{"compound": "hexagonal gallium nitride", "system": "F_i–Ca_Ga center, charge -1, spin 1/2, about C1 symmetry, nucleus: Ca with 1 F at 2.19 Å and 4 N at 2.22 to 2.40 Å, part of the defect, 2.4 Å from the atom with the most spin", "method": "r²SCAN on HSE06 geometries", "remark": "the sign means little, as η is near 1", "quadrupole coupling constant e²qQ/h of ⁴³Ca [MHz]": 3.74}
{"compound": "β-gallium oxide", "system": "Vac_O–Ca_Ga center, charge 0, spin 1/2, on the O site with 3 Ga at a mean 1.91 Å and the Ga site with 6 O at a mean 2.00 Å, about C1 symmetry, nucleus: Ca with 5 O at 2.14 to 2.31 Å, part of the defect, 3.21 Å from the atom with the most spin", "method": "PBEsol on HSE06 geometries", "remark": "this charge is never the stable one", "quadrupole coupling constant e²qQ/h of ⁴³Ca [MHz]": -7.10, "local spin population from Voronoi analysis [electrons]": 0.082}